When a Ga atom (bonded to 5 O; 3.88 Å from the defect) at an O vacancy holding two H (charge +2; as one H on metal and a hydroxyl; the missing O was bonded to 3 Ga; nearest metals Ga at 1.8 Å, Ga at 1.8 Å, Ga at 2.3 Å, Ga at 2.9 Å and Ga at 3.3 Å) in amorphous Ga2O3 is calculated with HSE06 on r²SCAN geometries (remark: such values missed their lab check; a learned potential made the glass), the ⁷¹Ga QCC (C_Q) is -32.0 MHz. We ran r²SCAN on Sb in place of Si at the coincident-lattice interface between the Si-terminated (111) face of CoSi2 and the N-terminated (000-1) face of wurtzite AlN (1 solute per 1.10 nm², 9:13 surface unit cell match, twist angle 13.9°, AlN strain 0.7% and 0.7%) (remark: not checked against measurements; an idealized interface, with no sites tried inside the AlN; the conductor would break within itself first) and found that its E_seg^FS, substitutional solute from bulk CoSi2 to the CoSi2 fracture surface (negative = bound) is -2.45 eV. When Cu at the coincidence interface of Rh(111) with N-terminated wurtzite AlN(000-1) (one solute atom per 0.75 nm², matched at 4:3 surface cells, rotated by 30°, AlN strained by -0.1% and -0.1%) is calculated with r²SCAN (remark: this method missed its lab check; an idealized interface, with no sites tried inside the AlN), the ΔW_sep per solute atom (Rice-Wang), solute on the Rh fracture surface, negative for embrittlement is 0.15 eV and the change in work of separation per area for cleavage that leaves the solute on rhodium is 0.03 J m-2. When Ag migration by the vacancy mechanism in Mo2C (Pbcn) (on Mo's site, paired with a vacancy of Mo, axes a < c < b, rich limits set by the pure elements or spontaneous vacancies, ignoring other compounds) is calculated with RPBE on r²SCAN geometries (remark: the same calculation in r2SCAN missed its lab check; diffusion in real samples may be far faster), the activation energy of diffusion with equilibrium vacancies, Mo-rich is 4.96 eV and the activation energy of diffusion with equilibrium vacancies, C-rich is 4.68 eV. We ran RPBE//r²SCAN+rVV10 on the reaction Si2H6 → SiH3* + SiH3* (dissociative adsorption) on adsorbate-free Co(0001) (surface supercell of 0.84 nm²) (remark: not checked against measurements) and found that its energy of adsorption before reaction, with negative values for bound states is -2.04 eV and its product energy referenced to the separated reactants is -1.84 eV. We ran LAK on r²SCAN geometries on an In atom (bonded to 6 O; 3.85 Å from the defect) at an O vacancy holding one H (charge -1; as H on metal; the missing O was bonded to 1 In and 3 Zn; nearest metals Zn at 1.7 Å, Zn at 1.9 Å, In at 2.0 Å, Zn at 2.1 Å and Zn at 3.3 Å) in a-In–Ga–Zn–O with cation ratio In:Ga:Zn = 3:1:2 (remark: such values missed their lab check, which had only other elements; a learned potential made the glass; it may ionize in a larger cell; metals trap two of the electrons, and in HSE06 such forms are almost never as stable as charge +1) and found that its ¹¹⁵In NMR quadrupolar coupling parameter C_Q is 174 MHz. We ran LAK on r²SCAN geometries on an O atom (bonded to 1 In, 1 Ga and 1 Zn; 3.92 Å from the defect) at an O vacancy (charge 0; the missing O was bonded to 2 In and 2 Zn; nearest metals In at 1.7 Å, Zn at 1.7 Å, In at 2.4 Å, Zn at 2.7 Å and Zn at 3.1 Å) in a-In–Ga–Zn–O with cation ratio In:Ga:Zn = 5:1:6 (remark: such values missed their lab check; a learned potential made the glass) and found that its ¹⁷O quadrupolar coupling constant C_Q is 4.59 MHz. We ran r²SCAN ΔSCF on r²SCAN+rVV10 geometries on a C atom (bonded to H, 2 C and Mg; one of 3 alike) of intact adsorbed MgCp2 on clean monoclinic ZrO2(-111) surface (adsorption density 0.75 nm⁻²) (remark: not checked against measurements; partly dissociated, with a bond stretched by over 18%) and found that its C 1s binding energy minus that of C bonded to H, 2 C and Mg in gaseous MgCp2 is -0.82 eV, its initial-state effect on the C 1s BE shift relative to the C atom bonded to H, 2 C and Mg in MgCp2 vapor is 0.46 eV and its final-state (screening) contribution to the C 1s binding-energy shift relative to C bonded to H, 2 C and Mg in gaseous MgCp2 is -1.28 eV. When an In atom (neighbours O at 2.09, 2.10, 2.28 and 2.29 Å; H at 1.91 Å; nearest metal Ga at 3.19 Å; 1.91 Å from the defect) at an O vacancy holding one H (charge +1; as H on metal; the missing O was bonded to 4 In; nearest metals In at 2.1 Å, In at 2.2 Å, In at 2.6 Å, In at 2.6 Å and In at 3.7 Å) in amorphous In-Ga-Zn oxide (In:Ga:Zn = 3:1:1) is calculated with r²SCAN ΔSCF (remark: not checked against measurements; a learned potential made the glass; without the cell's charged background, about 0.2 eV higher per unit of positive charge), the In 3d XPS binding energy shift vs. the mean over In atoms in the defect-free film is 0.52 eV. When the aqueous etch step in which HF breaks the Si-O bond of the Sn-silicate cluster SiF3-OSn(OH)3 (with 3 extra explicit water molecules and 1 M etchant, via an associative route) is calculated with PBE0-D3(BJ)/SMD//B3LYP-D4 (remark: this method missed its lab check; includes the metal's uptake of water; the metal may hold too few waters; forms with a further bridge, which can be much lower, were left out), the Int3 adduct free energy vs. free reactants (25 °C) is -35.9 kJ/mol, the ΔG(separated reactants → TS4) at 25 °C (H transfer with Si–O bond breaking) is -8.4 kJ/mol and the Gibbs free energy of the product complex relative to the separated reactants at 25 °C is -33.1 kJ/mol. When a Hf atom (bonded to 1 H at 1.83 Å and 6 O at 2.05 to 2.38 Å; bonded to the added H; 0.1 Å into the amorphous SiO2 from the interface) at interstitial H (charge -1; 1.8 Å into the amorphous SiO2 from the interface) in a stack of all-amorphous HfO2-on-SiO2 stack is calculated with PBEsol ΔSCF on HSE06 geometries (remark: atoms' shifts narrowly missed their lab check; one small model of the interface; the frozen core made Hf's shifts 21% too large in test molecules), the change in the same atom's Hf 4f binding energy on introducing the defect is -0.83 eV, the initial-state contribution to the Hf 4f core-level shift relative to the same atom without the defect is -0.83 eV and the ΔE_B^final(Hf 4f), screening term only, vs. the same atom without the defect is 0.00 eV. We ran HSE06-D3(BJ)//r²SCAN+rVV10 on the ligand transfer Cl* + Hhfac → hfac* + HCl, which hands hfac to a top Ga atom (originally bonded to 3 N and 2 Cl) on GaN(0001) with three Cl for every four top Ga atoms (cell area 1.05 nm²) (remark: r2SCAN+rVV10 missed its lab check on barriers; a higher saddle may lie on the way; a lower path may exist; includes a rearrangement after desorption; the polar slab has an unscreened field) and found that its maximum energy climb along the path through desorption, from any state to a later one is 1.39 eV. We ran r²SCAN on an O atom (bonded to 2 Ga and 1 Zn at 1.83 to 2.05 Å) in a-In–Ga–Zn–O with cation ratio In:Ga:Zn = 2:1:1 (melt-quench model no. 8, without defects) (remark: such values missed their lab check; a learned potential made the glass) and found that its ¹⁷O quadrupolar coupling constant C_Q is -5.10 MHz and its electric field gradient asymmetry parameter is 0.85. We ran r²SCAN on HSE06 geometries on a defect pair of an yttrium substitutional on hafnium and an yttrium substitutional on hafnium (Y(Hf)–Y(Hf)) in monoclinic HfO2 (P2_1/c) (charge -1, spin 1/2, about C1 symmetry, nucleus: Hf with 7 O at 2.05 to 2.21 Å, 2.09 Å from the atom with the most spin) (remark: a lower, rearranged state exists; the isotropic part lacks core polarization) and found that its isotropic hyperfine coupling constant of ¹⁷⁷Hf is -21.1 MHz and its axial part (A∥ − A_iso)/2 of the ¹⁷⁷Hf hyperfine tensor is -0.69 MHz. We ran RPBE//rev-vdW-DF2 on the reaction SiIOC(CH3)(CHC(CH3)(O))* → acac* + SiI* on Co/Si-terminated CoSi2(110) (acac: acetylacetonate) (remark: not checked against measurements) and found that its reaction energy with each species adsorbed separately is -0.53 eV. When a P-substituted Si dangling bond back-bonded to two C and one N near the interface between nitrided SiO2 and 4H-SiC(11-20) (0.7 Å from interface 1, 4H-SiC side) is calculated with HSE (remark: one site in one model), the total spin magnetic moment (q = -2) is 0.00 Bohr magnetons, the nearest-neighbor distance of the P atom, to C, charge state -2 is 1.908 Å and the intrinsic atomic orbital charge, P atom, q = -2 is 0.08 e. We ran r²SCAN on an O atom (bonded to 2 In and 2 Zn; 3.45 Å from the defect) at an O vacancy (charge +2; the missing O was bonded to 4 In; nearest metals In at 2.3 Å, In at 2.5 Å, In at 2.7 Å, In at 2.8 Å and Zn at 3.1 Å) in amorphous ternary oxide containing indium and zinc in a mole ratio of 1 to 1 (remark: not checked against measurements; a learned potential made the glass; includes a lasting rearrangement of the glass; without the cell's charged background, about 0.2 eV higher per unit of positive charge; with the core hole its sign may differ) and found that its initial-state O 1s binding energy relative to the average for oxygen in the defect-free film is 0.30 eV and its initial-state O 1s core-level shift (CLS) from the same atom's binding energy in the pristine structure is 0.03 eV. We ran HSE on a defect pair of a magnesium substitutional on aluminum and a silicon substitutional on aluminum (Mg(Al)–Si(Al)) in sapphire (Al2O3) (charge +1, spin 1/2, about C1 symmetry, nucleus: O with 3 Al at 1.85 to 1.92 Å and 1 Mg at 2.09 Å, 2.68 Å from the atom with the most spin) and found that its N_p↑ − N_p↓ in the atom's PAW sphere is 0.022 electrons. When a single Os adatom on Ni(100) is calculated with transition-state theory on r²SCAN+rVV10 with RPBE's prefactor (remark: this method missed its lab check on barriers; the prefactor is assumed, and may be tenfold off), the single-path rate of place exchange between adatom and surface atom at 25 °C is 1.1e-05 s⁻¹, the single-path rate of place exchange between adatom and surface atom at 100 °C is 0.034 s⁻¹, the single-path rate of place exchange between adatom and surface atom at 250 °C is 320 s⁻¹ and the single-path rate of place exchange between adatom and surface atom at 400 °C is 52000 s⁻¹. We ran LAK ΔSCF on r²SCAN geometries on an O atom (of a hydroxyl; neighbours Ga at 2.08 Å (which has 5 O), Ga at 2.13 Å (5 O), In at 2.20 Å (6 O); H at 1.000 Å; 1.0 Å from the defect) at interstitial H (charge +1; as a hydroxyl; nearest metals In at 2.5 Å, In at 2.5 Å, In at 2.7 Å, Ga at 2.7 Å and Ga at 2.7 Å) in amorphous ternary oxide containing indium and gallium in a mole ratio of 1 to 2 (remark: a learned potential made the glass; without the cell's charged background, about 0.2 eV higher per unit of positive charge) and found that its O 1s XPS binding energy shift vs. the mean over O atoms in the defect-free film is 1.09 eV. We ran r²SCAN+rVV10 on a hexagonal wurtzite Al0.86B0.14N(0001) slab between the Ta-terminated (111) surfaces of two TaN electrodes shorted together (8 cation layers thick, ordered alloy with zigzag minority-cation chains, rock-salt TaN strained to match the film, single domain) (remark: not checked against measurements) and found that its minimum in-plane principal strain applied to the electrode to match the film (positive for tension) is -2.4 % and its maximum principal strain of the electrode matched to the film (tensile positive) is -2.1 %. When a palladium substitutional on aluminum (Pd(Al)) in YAG (Y3Al5O12) (at the 16a Wyckoff position with 6 O nearest neighbours, average distance 1.92 Å) is calculated with r²SCAN with HSE06 band edges, the most positive stable charge state is 1 e and the lowest charge state that is stable is -3 e. We ran HSE06 ΔSCF on r²SCAN+rVV10 geometries on an O atom (in ClMoO2; bonded to Mo, and to Zn of the surface) of reacted MoO2Cl2 (split into ClMoO2 (on O and Zn) and Cl (on Zn)) on clean wurtzite ZnO(10-10) (adsorption density 0.75 nm⁻²) (remark: not checked against measurements; other products may be lower) and found that its E_B(O 1s) − E_B(O 1s, O bonded to Mo in MoO2Cl2 gas) is -2.86 eV. When ruthenium atoms randomly occupying tantalum lattice sites in Ta2N (P-3m1) (18% of Ta sites, equivalent to 12.1 per 100 total lattice sites) is calculated with LDA on PBEsol geometries, the electronic density of states at the Fermi energy, N(E_F) is 0.44 states/(eV atom).